Crystal; System; Functional; Remark; Result
MgZnO2, Pmc2₁ phase, with 12.5% of Zn replaced by Al (2.6 × 10^21 cm^-3); ordered alloy, periodic array of neutral dopants, at the undoped r2SCAN lattice, site symmetry m; r2SCAN; not checked against measurements; "mean nearest-neighbour distance of aluminum 1.794 Å; length of the shortest bond to aluminum 1.790 Å; longest Al nearest-neighbor bond length 1.796 Å; deviation of the aluminum position from the ideal site 0.01 Å; average nearest-neighbor distance of the replaced atom in the undoped crystal 1.982 Å"
diamond (Fd-3m structure) in which aluminum substitutes for 0.781% of the carbon atoms (1.4×10²¹ impurities per cubic centimeter); neutral impurities periodically arranged on sites of -43m symmetry, cell dimensions from r2SCAN for the undoped crystal; r2SCAN; not checked against measurements; "mean nearest-neighbour distance of aluminum 1.774 Å; deviation of the aluminum position from the ideal site 0.00 Å; spin magnetic moment per dopant atom 0.81 Bohr magnetons; average nearest-neighbor distance of the replaced atom in the undoped crystal 1.541 Å"